Formula & Case & Functional & Remark & EB vs. free NH radical, positive if bound, constant charge +1 [eV] \\
\hline
V_O + NH near the interface of a-SiO2 on a-InGaZnO4 (model no. 2) & d_int = 0.5 Å (in a-InGaZnO4, from interface #2) & HSE & one site in one model; the passivant doesn't stay bonded at the defect; not checked against measurements & 4.91 \\